First-principles data

Compound  Space group  Functional  Theoretical band gap [eV]
Sr2GaTaO6  Fm-3m  HSE06  5.54